Calculated properties

PH3 on the (101) surface of α-cristobalite SiO2 carrying 4.9 OCH3 groups per nm², non-dissociative adsorption, θ = 0.61 nm⁻² by ωB97M-V//r²SCAN+rVV10 (remark: not checked against measurements) -> adsorption energy (negative if bound) -0.22 eV
indium gallium oxide (amorphous, 1 In per 5 Ga), O atom (bonded to 1 In and 2 Ga; 3.69 Å from the defect) at an O vacancy (charge +2; the missing O was bonded to 1 In and 2 Ga; nearest metals Ga at 2.1 Å, In at 2.3 Å, Ga at 3.1 Å, Ga at 3.5 Å and In at 3.6 Å) by LAK on r²SCAN geometries (remark: such values missed their lab check; a learned potential made the glass) -> ¹⁷O quadrupole coupling C_Q (eQV_zz/h) 5.64 MHz
dimerized (100) face of Si0.5Ge0.5, each dimer carrying OH on its silicon atom and H on its germanium atom, with the OH groups zigzagging from side to side along the row, C atom (in C2H5; bonded to 3 H and C) of reacted ZnEt2 (split into C2H5Zn (on Ge and O) and C2H5 (on Si)), adsorbed at an areal density of 0.82/nm² by r²SCAN+rVV10 (remark: one random arrangement of the alloy; other products may be lower) -> carbon–hydrogen bond length 1.09 angstrom, bonded C–C distance 1.53 angstrom, vertical offset Δz from the highest non-H atom of the pre-adsorption surface 0.5 angstrom
GaAs(110), with one OH on each top Ga and one H on each top As, band of the Ga-O stretch of OH bonded to Ga (5 modes per cell) at the reacting site before the step O-H* + MoO2Cl2 → O-MoO2Cl* + HCl, 1.4 nm² cell by r²SCAN+rVV10 (remark: not checked against measurements) -> surface-normal component of the infrared intensity per cell 83 km/mol
reaction Co(CO)3(NO)* → Co(CO)3* + NO* on the Al/Co termination of CoAl(110) precovered by H at 4.4 per nm², periodic surface cell of 0.91 square nanometres by rev-vdW-DF2 (remark: this method missed its lab check on clean surfaces' barriers; the program warned about an electronic state) -> forward activation barrier from the adsorbed reactant 0.72 eV, E_TS − E(gas-phase reactant) -2.10 eV
clean W(110) surface after addition of 1.2 F/nm², recoil ejection of WF from the surface, WF with its shared ligands kicked outward normal to the surface, its W bonded to 10 surface W atoms and its F atoms making 1 bonds to surface W, W 1.62 Å under the uppermost atom, 0.85 nm², 0 K, one run at 11.43 eV recoil by r²SCAN molecular dynamics -> WF center-of-mass kinetic energy along the surface normal at 173.58 fs 1.03 eV, WF center-of-mass kinetic energy along the surface normal at 229.16 fs 0.61 eV
amorphous oxide with a metal composition of In:Ga:Zn = 1:3:2, O atom (bonded to 2 In and 2 Zn; 3.76 Å from the defect) at interstitial H (charge -1; as a hydroxyl; nearest metals Zn at 2.6 Å, Zn at 2.7 Å, Ga at 2.7 Å, In at 2.8 Å and Ga at 2.9 Å) by HSE06 on r²SCAN geometries (remark: such values missed their lab check; a learned potential made the glass; metals trap two of the electrons, and in HSE06 such forms are almost never as stable as charge +1) -> ¹⁷O quadrupole coupling C_Q (eQV_zz/h) -1.68 MHz
amorphous InGaZnO4 with 6.9 OH per nm², band of the Al-O stretch of O bonded to Al, Ga and In (mixed with the In-O stretch of O bonded to Al, Ga and In; the lower in wavenumber of 2 such; one mode per cell) at the reacting site after the step O-H* + O-AlMe2* → (O)2AlMe* + CH4 (earlier: AlMe3 monomer binds at O-H and loses Me as CH4), 1.2 nm² cell by r²SCAN+rVV10 (remark: not checked against measurements; one small patch, and a learned potential made the glass; noisy force constants; the product may have lower forms) -> surface-normal component of the infrared intensity per cell 0.3 km/mol
H3PO4-mediated In–N bond scission in the InN model cluster InCl2(H2O)-NHIn(OH)2(H2O) in water, microsolvated by 3 additional H2O, etchant at 1 M, associative route (new group binds the metal first), not the lowest identified by ωB97M-V/SMD//B3LYP-D4 (remark: this method missed its lab check; the metal has fewer neighbors than in many solids, so may react far more easily than its film; the metal may hold too few waters; ωB97M-V's barriers on metals are below measured ones; forms with a further bridge, which can be much lower, were left out) -> effective activation Gibbs energy at 25 °C (maximum rise above the lowest preceding minimum, reactants included) 74.5 kJ mol⁻¹
gaseous SiMe2Ph, name: dimethyl(phenyl)silicon by G0W0@ωB97X-D3(BJ)//ωB97X-D3(BJ) (remark: not checked against measurements) -> binding energy of occupied level 1, counted from the highest, with levels of like energy grouped 7.2 eV, binding energy of occupied level 2, counted from the highest, with levels of like energy grouped 9.2 eV, binding energy of occupied level 3, counted from the highest, with levels of like energy grouped 9.5 eV, binding energy of occupied level 4, counted from the highest, with levels of like energy grouped 10.7 eV, binding energy of occupied level 5, counted from the highest, with levels of like energy grouped 11.1 eV, binding energy of occupied level 6, counted from the highest, with levels of like energy grouped 12.2 eV
amorphous In-Ga-Zn oxide (In:Ga:Zn = 4:2:3), H atom (neighbours Zn at 1.57 Å (which has 3 O), In at 2.16 Å (5 O); nearest O at 2.81 and 2.98 Å) at an O vacancy holding one H (charge 0; as H on metal; the missing O was bonded to 3 In and 1 Zn; nearest metals In at 1.9 Å, In at 2.4 Å, Zn at 2.5 Å, In at 2.6 Å and Zn at 3.6 Å) by HSE06 on r²SCAN geometries (remark: a learned potential made the glass; it may ionize in a larger cell; this form is never the stable one in HSE06) -> atomic s spin population ρ_s in the PAW sphere 0.022 electrons
gallium vacancy near the interface of Al2SiO5 with the (0001) surface of GaN, d = 4.1 Å from interface 2 into GaN, (000-1) N-face of GaN abutting Al2SiO5, NN: 4 N by DFT-r2SCAN (remark: one site in one model; the same calculation in HSE06 missed its lab check) -> U_eff = E(q+1) + E(q−1) − 2E(q) at q = 0 0.55 eV, U_eff = E(q+1) + E(q−1) − 2E(q) at q = -1 0.37 eV
hexagonal La2O3, Y–vacancy defect pair (Y_{La}–Va_{O}), q = -2, O site (6 × La, 2.73 Å) by DFT-r2SCAN (remark: such values missed their lab check) -> initial-state O 1s core-level binding-energy shift relative to the perfect crystal (single atom 2.3 Å from the defect center, lower value of the 2 inequivalent sites at that distance) -0.24 eV, initial-state ΔE_B(O 1s) w.r.t. perfect crystal (one atom at r = 2.3 Å from defect center, higher-valued of 2 site types at this r) -0.17 eV, initial-state chemical shift of the oxygen 1s binding energy for one atom 2.9 Å from the centre of the defect, referenced to the perfect lattice -0.11 eV, initial-state O 1s BE shift vs. the perfect crystal (avg. of 3 atoms, 3.3 Å from defect center) -0.23 eV, initial-state chemical shift of the oxygen 1s binding energy for one atom 3.6 Å from the centre of the defect, referenced to the perfect lattice -0.20 eV, initial-state chemical shift of the oxygen 1s binding energy for one atom 3.7 Å from the centre of the defect, referenced to the perfect lattice -0.16 eV
a-HfO2/1L-WSe2 heterostructure, W atom (bonded to 5 Se at 2.47 to 2.52 Å; 2.9 Å from the defect's centre; 3.0 Å into the monolayer WSe2 from the other interface) at a Se vacancy with added 2 F (charge -1; spin moment 1 μB; 1.3 Å into the monolayer WSe2 from the interface) in a stack by PBEsol ΔSCF on HSE06+D3(BJ) geometries (remark: atoms' shifts narrowly missed their lab check; one small model of the interface) -> W 4f core-level shift in the initial-state approximation, with respect to the same atom in the absence of the defect -0.47 eV, final-state relaxation contribution to the W 4f BE shift vs. the same atom with no defect 0.02 eV
a Ge dangling bond (backed by two Si and one Ge) near the interface of SiO2 on relaxed Si0.5Ge0.5(001), 1.4 Å into the Si0.5Ge0.5 from interface 1, total charge 0, reaction: Ge-F + H2O → Ge-OH + HF by r²SCAN+rVV10 (remark: one path at one site in one model; not checked against measurements) -> activation energy of the forward reaction 0.99 eV, reverse barrier 0.79 eV, reaction energy ΔE_r (E_FS − E_IS) 0.20 eV
diamond (C), B–Mg defect pair (B_{C}–Mg_{C}), charge 0, spin 1/2, about Cs symmetry, nucleus: C with 4 C at 1.48 to 1.55 Å, 1.48 Å from the atom with the most spin by PBEsol on HSE06 geometries -> A_iso(¹³C) -10.5 MHz, dipolar ¹³C hyperfine coupling constant T (A∥ = a_iso + 2T) 1.45 MHz, N↑ − N↓ in the atom's Voronoi cell 0.006 electrons